Calculated properties

formula	space group	system	method	remark	result
the gas-phase ligand exchange Ga(C2H5)3 + GeH4 → GaH(C2H5)2 + GeH3CH2CH3	-	-	PBE0-D3(BJ)//ωB97X-D3(BJ)	not checked against measurements	reaction enthalpy at 298 K -0.9 kJ/mol
substitutional Se on one S site with an adjacent S vacancy on the opposite side of free-standing monolayer 2H-MoS2	-	-	HSE06 hybrid DFT	such sites, shapes and spins missed their lab check	net spin moment (charge +1) 1 μB; distance from the Se atom to its nearest neighbour, Mo (charge +1) 2.49 Å; Bader charge of the Se atom (charge +1) -0.46 e; net spin moment (charge 0) 0.0 μB; distance from the Se atom to its nearest neighbour, Mo (charge 0) 2.48 Å; Bader charge of the Se atom (charge 0) -0.47 e
tetragonal hafnia	-	Li dopant on a Hf site (Li_Hf)	r2SCAN meta-GGA	-	unpaired electrons (charge +2) 1; unpaired electrons (charge +1) 0.0; unpaired electrons (charge -1) 0.0; unpaired electrons (charge -3) 0.0; local moment on the Li atom (charge +2, in its PAW sphere) 0.00 μB
H-terminated Si0.5Ge0.5(100)-(2×1) with one H per dimer atom	-	etch step (*Ge)(*Si)(*SiH)GeF + HF(g) → (*Ge)(*SiH)GeF2 + *SiH (HF breaking the Ge-Si back bond), at the Ge initially bonded to F (1.77 Å), Si (2.40 Å), Si (2.46 Å) and Ge (2.44 Å), breaking its 2.40 Å bond, 1.22 nm² cell	r2SCAN+rVV10	one random arrangement of the alloy	length of the new Ge-F bond in the product 1.75 Å; length of the new Si-H bond in the product 1.49 Å
6-atom Al cluster on TiN(111) capped by 1 ML F occupying the N sites of the following layer	-	lowest-energy structure found, unreacted with the surface	DFT (PBEsol)	the same calculation in r2SCAN+rVV10 missed its lab check; rests on an intact structure that is metastable against reacting with the surface; an idealized termination	energy per atom relative to the bulk metal 1.59 eV; binding energy per atom against free atoms (positive if bound) 2.22 eV; energy to split into adsorbed clusters of 4 and 2 atoms 3.62 eV; energy to split into adsorbed clusters of 3 and 3 atoms 3.66 eV
a-Ga2O3	-	O atom (neighbours Ga at 1.81 Å (which has 4 O), Ga at 1.86 Å (5 O), Ga at 2.15 Å (5 O)), quenched structure 6, no defects	HSE06 ΔSCF on r2SCAN geometries	not checked against measurements; a learned potential made the glass	core-level O 1s binding-energy shift (relative to its element's mean in the defect-free film) -0.65 eV
Ti(CH3)Cl3(ads) → Ti(CH3)Cl2(ads) + Cl(ads) on Al-terminated Al3Ti(110), CH3-precovered at 7.1 nm⁻²	-	surface cell area 1.4 nm²	harmonic transition-state theory on rev-vdW-DF2	this method missed its lab check on clean surfaces' barriers; an adsorbed state may be short-lived; the layer has a lower arrangement that the search missed; the surface itself rearranges; the layer rearranges into a higher form than its reference, and a lower one may exist; the search may have missed a lower arrangement of the layer; the layer is metastable; a lower path may have been missed; only an estimate, as no saddle converged; may be too fast, as any rise to the separated fragments isn't counted	log10 of the forward rate constant in s⁻¹ (200 °C) -5.5; log10 of the forward rate constant in s⁻¹ (300 °C) -2.6; log10 of the forward rate constant in s⁻¹ (400 °C) -0.5
bixbyite lanthana	-	Si dopant on an O site (Si_O)	HSE06 hybrid DFT	an unsure finite-size correction	emission width at 300 K (electron capture at charge +6) 0.53 eV
fully OH-functionalized Si(111), one OH per top-layer atom	-	Hf atom (bonded to 4 Cl, and to 2 O of the surface) of intact adsorbed HfCl4, adsorbate coverage of 0.87 per nm²	r2SCAN+rVV10	an idealized termination	shortest bond length Hf-Cl 2.32 Å; longest bond length Hf-Cl 2.49 Å; shortest bond length Hf-O (to the surface) 2.20 Å; longest bond length Hf-O (to the surface) 2.32 Å; height above the adsorbate-free surface's top heavy atom 1.6 Å
bare NiSi (010) substrate (Pnma axes, b < a, c)	-	intact adsorbed Ti(OMe)4, adsorbate coverage of 0.89 per nm²	r2SCAN on r2SCAN+rVV10 geometries	the thin slab distorts; the surface is metastable, as it has a lower form; partly dissociated, with a bond stretched by over 18%	work function with the adsorbate 3.22 eV
C-type yttria	-	Fe_i diffusion, path: the lowest for long-range travel, charge 0	HSE06 hybrid DFT	a rival form or path lies close; the supercell may bias an open shell's anisotropy; not checked against measurements	lowest principal value of the saddle's elastic dipole less the ground state's orientation average (positive if it expands the crystal) -5.2 eV; middle principal value of the saddle's elastic dipole less the ground state's orientation average (positive if it expands the crystal) 3.9 eV; highest principal value of the saddle's elastic dipole less the ground state's orientation average (positive if it expands the crystal) 5.6 eV
Ga vacancy near the interface of Si3N4 on polar Al0.25Ga0.75N	-	3.9-Å depth in Al0.25Ga0.75N relative to interface 2, (000-1) (N-polar) Al0.25Ga0.75N face adjoining Si3N4, bonded to 4 N atoms	HSE06 hybrid DFT	one site in one model	net spin moment (charge state 0) 3 μB; shortest distance across the vacancy, N-N (charge state 0) 3.39 Å; largest Hirshfeld spin of one atom, on N (charge state 0) 0.74 μB
N loss from adsorbed HCN to give CH* and N* on Al/Co-terminated CoAl(110) with 14.3 atoms/nm² of predeposited Al	-	surface cell area 0.91 nm²	harmonic transition-state theory on r2SCAN+rVV10//rev-vdW-DF2	the same calculation in rev-vdW-DF2 missed its lab check on clean surfaces' barriers; the surface itself rearranges; the slab's lower magnetic state isn't used	log10 of the backward rate constant in s⁻¹ (300 °C, per site at unit coverages) -9.6
Ti2AlC	P6_3/mmc, hexagonal	W_i diffusion	RPBE on r2SCAN geometries	not checked against measurements; a lower, disordered structure isn't counted; a lower path may be missing	migration barrier (within the (001) plane) 0.36 eV; upper bound on the migration barrier (in all three dimensions) 6.16 eV; solution energy at the highest saddle (against bulk W) 2.96 eV; migration barrier as a true interstitial, never resting on a host atom's site 0.29 eV
an extra Fe atom in hydrogenated amorphous silicon nitride (SiN:H) with 20% H	-	Fermi level at mid-gap	DD-PBE0 on r2SCAN geometries	not checked against measurements; the glass is a bond-switching model; no lower charge was tried; the guest binds to a flaw of the glass in some cells; this method may prefer other sites	most stable charge state 0.00 e
gamma-indium monoselenide	R3m, rhombohedral	Au interstitial (Au_i)	DD-RSH-CAM	a lower state may be missing; a further charge may be stable; this method missed its lab check	highest stable charge 1 e; lowest stable charge -1 e
amorphous Ga-Zn-O with Ga:Zn = 1:5	-	O atom (neighbours Ga at 1.84 Å (which has 4 O), Ga at 1.88 Å (4 O), Ga at 1.97 Å (3 O); 3.52 Å from the defect) at an O vacancy (charge 0; the missing O was bonded to 1 Ga and 3 Zn; nearest metals Ga at 1.6 Å, Zn at 1.7 Å, Zn at 2.6 Å, Zn at 2.8 Å and Ga at 3.2 Å), 1 eV smearing, energy calibration from the experimental ZnO peak position	r2SCAN with a full core hole	not checked against measurements; a learned potential made the glass	peak cross-section of the O K-edge absorption (1st of 3 peaks) 1.02 Mb; peak cross-section of the O K-edge absorption (2nd of 3 peaks) 1.17 Mb; peak cross-section of the O K-edge absorption (3rd of 3 peaks) 0.71 Mb
iridium dioxide	P4_2/mnm, tetragonal	vacancy-mediated migration of Be, substitutional on the Ir site, paired with V_Ir	optB86b-vdW on r2SCAN geometries	not checked against measurements; a structure wasn't relaxed in its final electronic state	solute-vacancy binding energy (positive if they attract) -0.01 eV
Ni substituting for Al at the Σ5 (310)[001] symmetric tilt grain boundary in CsCl-type IrAl	-	one solute atom per 0.85 nm²	DFT (PBEsol)	not checked against measurements	segregation energy from a substitutional site in bulk IrAl (negative if bound) (most stable site) -0.28 eV
an extra Ru atom in amorphous Sc2O3	-	charge +4, Fermi level at mid-gap, mean over cells' lowest sites	HSE06 on r2SCAN geometries	not checked against measurements; a learned potential made the glass	solution energy (against a free Ru atom) -2.09 eV
gallium(III) phosphide	F-43m, cubic	Mn substituting for Ga at the (111) coherent twin boundary, rotational twin, charge state -1	r2SCAN (VASP)	-	Bader charge of Mn (on the site nearest the fault plane) 1.0 e; shortest Mn-P distance (on the site nearest the fault plane) 2.402 Å; displacement of Mn off its site (on the site nearest the fault plane) 0.02 Å; Bader charge of Mn (far from the fault) 1.0 e; shortest Mn-P distance (far from the fault) 2.399 Å; displacement of Mn off its site (far from the fault) 0.00 Å
amorphous In-Ga-O with In:Ga = 3:1	-	In atom (bonded to 5 O; to 6 O without the defect; 2.40 Å from the defect) at an O vacancy (charge +2; the missing O was bonded to 4 In; nearest metals In at 2.1 Å, In at 2.2 Å, In at 2.4 Å, In at 2.6 Å and In at 3.5 Å)	r2SCAN meta-GGA	such values missed their lab check, which had only other elements; a learned potential made the glass; the structure isn't a minimum in HSE06	quadrupole coupling C_Q of ¹¹⁵In -151 MHz; field-gradient asymmetry η 0.72
a shorted capacitor of polar (Pca21) Hf0.5Zr0.5O2 (001) on Ti-ended TiN(111) and under Nb-ended NbN(111)	-	8 cation planes thick, ordered alloy, rock-salt TiN and rock-salt NbN strained to fit the film, abrupt single-domain model, polarization counted from cubic fluorite, polarized toward the top interface	LDA on r2SCAN+rVV10 geometries	the same calculation in HSE06 missed its lab check; an electrode reconstructed; a band edge may be pinned at the Fermi level; electrons in the film probably pin an interface's barrier	electron barrier (interface that the polarization points away from) 0.68 eV; electron barrier (interface that the polarization points toward) 0.30 eV; hole barrier (interface that the polarization points away from) 3.29 eV; hole barrier (interface that the polarization points toward) 3.67 eV
erbium-doped Hf0.5Zr0.5O2, antipolar orthorhombic phase (Pbca), 6.25% of cation sites doped, 1.56% of oxygen sites vacant as compensation	-	+2% biaxial strain relative to the polar phase's (111) plane, lowest-energy orientation for this phase, one Hf15Zr15Er2O63 SQS cell	DFT-LDA	not checked against measurements	shortest edge of the pseudocubic cell 5.033 Å; middle edge of the pseudocubic cell 5.081 Å; longest edge of the pseudocubic cell 5.237 Å